Simulation summary

formula; symmetry; case; method; remark; result
the gas-phase ligand exchange In(CH3)3 + Si(CH3)3(N(CH3)2) → In(N(CH3)2)(CH3)2 + Si(CH3)4; -; -; transition-state theory with Eckart tunneling on ωB97M-V//ωB97X-D3(BJ); not checked against measurements; "log10 of the reaction probability per collision (100 °C, high-pressure limit) -25.7; log10 of the reaction probability per collision (200 °C, high-pressure limit) -22.0; log10 of the reaction probability per collision (300 °C, high-pressure limit) -19.6; log10 of the reaction probability per collision (400 °C, high-pressure limit) -17.9"
cubic yttrium sesquioxide; Ia-3; F–vacancy complex (F_O–V_O), charge 0, spin 1/2, about C1 symmetry, nucleus: F with 4 Y at 2.33 to 2.58 Å, part of the defect, 2.58 Å from the atom with the most spin; DFT-HSE06; in a test radical the isotropic part was over 25% off the all-electron value; "principal ¹⁹F hyperfine value (smallest in size) 58.4 MHz; principal ¹⁹F hyperfine value (middle in size) 66.0 MHz; principal ¹⁹F hyperfine value (largest in size) 92.4 MHz; core-polarization part of the isotropic ¹⁹F hyperfine coupling -6.76 MHz"
hexagonal gallium mononitride; -; Hg substitutional on Ga (Hg_Ga), charge 0, spin 1/2, about Cs symmetry, nucleus: N with 3 Ga at 1.94 to 1.95 Å and 1 Hg at 2.32 Å, with the most spin; PBEsol on HSE06 geometries; -; "isotropic ¹⁴N hyperfine coupling a 11.3 MHz; axial ¹⁴N hyperfine coupling b (A∥ = a + 2b) 15.7 MHz; quadrupole coupling eQVzz/h of ¹⁴N 2.10 MHz; net spin on the atom (in its Voronoi cell) 0.328 electrons"
clean TiN(100) slab; -; "O atom (in C11H10Co2O5; bonded to C, and to Ti of the surface; O-C 1.19 Å, O-surface Ti 2.28 Å; one of 3 alike) of the adsorbed product of the step CCTBA → CO* + C11H10Co2O5* (CCTBA dissociates at its Co-C bond), areal coverage of 0.86 per square nanometer"; r²SCAN ΔSCF on r²SCAN+rVV10 geometries; "its lab check passed, but had no case like this; the product may have lower forms"; core-level O 1s binding energy (from the Fermi level, calibrated to one measured line) 533.00 eV
c-elemental silicon; -; Ga–In complex (Ga_Si–In_Si), net magnetization 0 μB (q = 0), 1 μB (q = -1); DD-r²SCAN + one-dimensional multiphonon theory with HSE06 coupling; "from an extrapolated curve; such values missed their lab check badly, and real capture can be far faster"; direct multiphonon capture cross-section at 300 K (electron capture at charge 0) 2e-17 cm²
interstitially incorporated C close to where the SiO₂ film meets the 4H-SiC(1-100) substrate; -; 0.6 Å inside amorphous SiO₂ from interface 2, 1×C + 1×O bonding in charge state +2, 1×C + 2×Si in charge state -2; DFT-HSE06; "one site in one model; not converged with the cell's size; this method missed its lab check"; effective correlation energy U (charge -1) 0.45 eV
zincblende indium monophosphide; -; Be–vacancy complex (Be_In–V_P), charge 0, atom: In with 3 P at 2.60 to 2.66 Å and 1 In at 3.17 Å, 2.1 Å from the defect; DFT-r2SCAN; the vacancy's electrons may be shared out unevenly; "Bader charge of In (ground state) 0.57 e; change in the Bader charge of In (from the perfect crystal) -0.25 e"
amorphous In-Ga-Zn oxide (In:Ga:Zn = 1:1:4); -; O atom (bonded to 2 In and 2 Zn at 1.97 to 2.27 Å), defect-free, quenched sample 6; LAK on r²SCAN geometries; "such values missed their lab check; a learned potential made the glass"; quadrupole coupling C_Q of ¹⁷O -2.10 MHz